Calculated properties

crystal	space group	case	method	result
pavonite (Bi3AgS5)	-	(010) facet, top layer Bi3AgS5, then Bi3AgS5, from the bulk band edges	r²SCAN	electron affinity 4.18 eV
Y3Se4	C2/m	(201) surface, ending in Se over Y	r2SCAN+rVV10	work function 3.59 eV
Al0.077Sc0.923N	Fm-3m, cubic	random substitutional alloy	r²SCAN	mixing energy 35.3 meV/atom; interaction parameter 0.993 eV per shared site; density 4.28 g/cm³; volume above Vegard's law 0.5 %
orthorhombic MoCrO4	Cmm2, orthorhombic	-	r²SCAN	energy of formation -2.25 eV/atom